Within DFT (PBEsol), the band of the torsion of OH bonded to Hf (mixed with the motion of the slab's own bonds; one mode per cell) at the reacting site before the step O-H* + RuCp2 → O-Ru(C5H5)* + CpH on hydroxylated m-HfO2(-111) (2.3 terminal OH and 2.3 μ-OH per nm²) (simulation cell of 1.3 nm²) (remark: not checked against measurements; less sure, as it couples to atoms that were held; rough, from few k-points) is found to have an IR intensity per cell summed over both in-plane directions of 88 km/mol. The band of the torsion of OH bonded to Si (mixed with the antisymmetric Si-O stretch of O bonded to two Si; one mode per cell) at the reacting site after the step O-H* + SiMe3(NC4H8) → O-SiMe2(NC4H8)* + CH4 on α-cristobalite SiO2(101) with a single-silanol density of 4.9 nm⁻² (simulation cell of 1.6 nm²) was studied in rev-vdW-DF2 (remark: not checked against measurements; the product may have lower forms), where its I_IR per cell (E ⊥ surface) equals 0.9 km/mol. Within DFT (PBEsol), the band of the rock of CH3 bonded to Si (mixed with the antisymmetric Si-C stretch of CH3 bonded to Si; the 2nd highest in wavenumber of 3 such; 2 modes per cell) at the reacting site after the step N-H* + SiMe3(NMe2) → N-SiMe3* + HNMe2 on Si(100)-(2×1), with one NH2 and one H on each dimer, and every NH2 on the same side of the row (1.2 nm² cell) (remark: not checked against measurements; the product may have lower forms; rough, from few k-points) is found to have an IR intensity per cell summed over both in-plane directions of 55 km/mol. Within DFT (PBEsol), the band of the C-C stretch of CH bonded to two C and W (the 2nd highest in wavenumber of 3 such; one mode per cell) at the reacting site after the step aniline → NHPh* + H* (aniline dissociates at a bond to H) on clean W(110) (simulation cell of 1.1 nm²) (remark: not checked against measurements; the product may have lower forms) is found to have an I_IR per cell (E ⊥ surface) of 0.0 km/mol. The band of the antisymmetric C-H stretch of CH3 bonded to Si (2 modes per cell) at the reacting site before the step SiMe3* → SiMe2* + Me* (earlier: SiMe3(NMe2) dissociates at its bond to NMe2) on clean Ru(0001) (simulation cell of 1.0 nm²) was studied in r2SCAN+rVV10 (remark: not checked against measurements), where its I_IR per cell (E ⊥ surface) equals 3.7 km/mol. The band of the bend of OH bonded to Ga and In (the lower in wavenumber of 2 such; one mode per cell) at the reacting site after the step O-H* + SiH3(NiPr2) → O-SiH3* + HNiPr2 on amorphous InGaZnO4 with 6.9 OH per nm² (1.2 nm² cell) was studied in r2SCAN+rVV10 (remark: not checked against measurements; one small patch, and a learned potential made the glass; the product may have lower forms; less sure, as it couples to atoms that were held), where its I_IR per cell (E ⊥ surface) equals 9.5 km/mol. Within DFT (PBEsol), the band of the symmetric Si-C stretch of CH3 bonded to Si (one mode per cell) at the reacting site after the step SiMe3(NMe2) → SiMe3* + NMe2* on bare InP(110) (1.5 nm² cell) (remark: not checked against measurements; the product may have lower forms; rough, from few k-points) is found to have an IR intensity per cell summed over both in-plane directions of 36 km/mol. Within r2SCAN+rVV10, the band of the symmetric C-H stretch of CH2 bonded to C and three Mo (one mode per cell) at the reacting site before the step Et* + H* → C2H6 (earlier: C2H6 dissociates at a bond to H) on bare Mo(110) (1.1 nm² cell) (remark: not checked against measurements) is found to have an I_IR per cell (E ⊥ surface) of 0.0 km/mol. The band of the antisymmetric N-H stretch of weakly hydrogen-bonded NH2 bonded to Si (2 modes per cell) at the reacting site after the step Ru(dmbd)(CO)3 → Ru(dmbd)(CO)2* + CO (dmbd = 2,3-dimethylbutadiene) on (0001)-oriented β-Si3N4 with 6.0 NH2 and 6.0 NH surface species per nm² (simulation cell of 1.5 nm²) was studied in r2SCAN+rVV10 (remark: not checked against measurements; the product may have lower forms), where its I_IR per cell (E ⊥ surface) equals 1.3 km/mol. Within DFT (PBEsol), the band of the antisymmetric deformation of CH3 bonded to N (mixed with the umbrella of CH3 bonded to N; the lower in wavenumber of 2 such; one mode per cell) at the reacting site after the step SiMe3(NMe2) → SiMe3* + NMe2* on ZrO2(-111) (monoclinic, clean surface) (simulation cell of 1.3 nm²) (remark: not checked against measurements; the product may have lower forms; rough, from few k-points) is found to have an IR intensity per cell summed over both in-plane directions of 9.6 km/mol. The band of the La-F stretch of F bonded to three La (mixed with the symmetric La-F stretch of F bonded to two La; antisymmetric La-F stretch of F bonded to three La; one mode per cell) on fluorinated hexagonal La2O3(0001), with 15.0 F per nm² (simulation cell of 1.2 nm²) was studied in DFT (PBEsol) (remark: not checked against measurements; one of several forms of this termination; less sure, as it couples to atoms that were held), where its I_IR per cell (E ⊥ surface) equals 17 km/mol. Within r2SCAN+rVV10, the band of the antisymmetric Ga-N stretch of N bonded to three Ga and Hf (the 3rd highest in wavenumber of 3 such; one mode per cell) at the reacting site after the step HfCl4 → HfCl3* + Cl* on bare GaN(10-10) (1.0 nm² cell) (remark: not checked against measurements; the product may have lower forms; less sure, as it couples to atoms that were held) is found to have an I_IR per cell (E ⊥ surface) of 7.0 km/mol. Within r2SCAN+rVV10, the band of the antisymmetric deformation of SiH3 bonded to Si (2 modes per cell) at the reacting site after the step SiH4(g) → SiH3* + H* (at the two atoms of one dimer (bare Si and bare Si)) on clean Si0.5Ge0.5(001)-2×1 slab (simulation cell of 2.5 nm²) (remark: not checked against measurements; the product may have lower forms) is found to have an I_IR per cell (E ⊥ surface) of 3.6 km/mol. Within r2SCAN+rVV10, the band of the rock of SH2 bonded to Zn (mixed with the wag of SH2 bonded to Zn; the higher in wavenumber of 2 such; one mode per cell) at the reacting site after the step S-H* + HfCl4 → S-HfCl3* + HCl on mixed adlayer of H2S, SH and H on sphalerite-structure ZnS(110), formed by adsorbing one molecule per top-layer Zn and dissociating a third of the molecules (simulation cell of 1.2 nm²) (remark: not checked against measurements; the product may have lower forms) is found to have an I_IR per cell (E ⊥ surface) of 0.0 km/mol.